Computed values

formula, symmetry, method, result
CaAg2GeS4, I-42m, r²SCAN with spin–orbit coupling, hole-band spin splitting 0.00 meV; spin-splitting energy ΔE (CB) 0.00 meV
TlErP2Se6, P2_1, r²SCAN+rVV10, shortest P–Se bond length 2.13 Å; shortest Er–Se bond length 2.92 Å; shortest Tl–Se bond length 3.21 Å